Cu6Zn2Ge (Cmcm, No. 63) by r²SCAN with the coupling to phonons -> r2SCAN Sommerfeld coefficient 8.42 mJ/(mol K²)
Y5Sb4S (I4/m) by r²SCAN+rVV10 -> net magnetic moment μ 0.00 Bohr magnetons per atom
Sc2TaCo3 (Cmmm, No. 65) by r²SCAN -> average volume per atom 15.1 Å^3/atom
NiPt3O6 (Pbam, No. 55) by r²SCAN+U -> shear modulus 77 GPa, Young's modulus 208 GPa
NaNb3O8 (Pmmn) by r²SCAN -> formation energy per atom -2.82 eV per atom
Nb4SiC3 MAX phase by r²SCAN+rVV10 -> shear modulus 138 GPa, Young's modulus 351 GPa
SbSiTe3 (R-3, No. 148) by r²SCAN+rVV10, at 300 K with vibrations -> equilibrium volume at 300 K (r2SCAN + phonons) 32.79 Å^3/atom
La5AlSi2O13 (Pm, No. 6) by DD-RSH-CAM with spin-orbit coupling -> calculated E_g^dir − E_g (DD-RSH-CAM) 0.00 eV
ZrGeSi (Cmcm, No. 63), spin-orbit: if heavy by linear response in r²SCAN -> electron-phonon coupling strength from r²SCAN with any correction for spin-orbit interaction 0.20
RbSn2Sb2 (R-3m) by r²SCAN+rVV10, for the best-conducting or the mean polarisation -> interband onset energy (interband ε₂ = 1, best-conducting or average polarisation) 0.41 eV
Zn3GaAlO6 (R3m, No. 160), temperature: 300, mass of: Ga, mass: 114.8 by Boltzmann equation in r²SCAN, with Ga's mass set to 114.8 -> relative coherence contribution to the lattice thermal conductivity at 300 K (BTE, r2SCAN, one element's mass changed) 2.40 %, Γ_4ph/Γ_total of heat-carrying phonons at 300 K (r2SCAN, BTE, mass of one element changed) 6.7 %, phonon MFP at 50% κ_L accumulation at 300 K from the r2SCAN BTE with the atomic mass of one element modified 32.8 nm, κ_ph,a (300 K, r2SCAN BTE, modified mass for one atomic species) 14.62 W/m·K, phonon thermal conductivity along the b axis at T = 300 K from r²SCAN Boltzmann transport calculations with the mass of one atomic species modified 14.62 W/m·K, c-axis lattice thermal conductivity at 300 K from the Boltzmann transport equation in r2SCAN with the atomic mass of one element altered 8.90 W/m·K
MgHfN2 (I41/amd, No. 141) by r²SCAN+rVV10 -> formation energy per atom -1.74 eV per atom
Ti4SiN3 (P63/mmc), (10-12) surface by r²SCAN -> work function 3.37 eV
Nd3Cu3Sb4 (I-43d), gap: HSE06, wavelength: 589, thickness: 500 by an independent-particle absorption spectrum (r²SCAN, shifted to HSE06's gap) (remark: 4f levels left out) -> calculated energy of the absorption threshold above the fundamental gap 0.27 eV, optical constant n at 589 nm 5.22, 589 nm birefringence 0.000
Mg3CdS4 (P-43m, No. 215) by HSE -> calculated smallest valence-to-conduction band separation at the same k-point 3.81 eV
Au3Cd (Pm-3m, No. 221) by r²SCAN -> transport spin polarisation P_t (negative for minority spin) 0.00 %, minimum directional plasma frequency 8.56 eV, largest principal plasma frequency 8.56 eV, ρλ product 9.0 10⁻¹⁶ Ω m², resistivity times electron mean free path along the axis where the product is smallest 9.0 10⁻¹⁶ Ω m², ρλ along the worst axis 9.0 10⁻¹⁶ Ω m²